compound & symmetry & functional & result \\
\hline
Li2MnSnS4 & I-42m & DFT-PBEsol & formation energy -0.81 eV atom⁻¹ \\
Co$_2$Pd$_3$GeSb & Fd$\bar{3}$m & DFT-PBE & highest spin moment of any atom 1.210 μB \\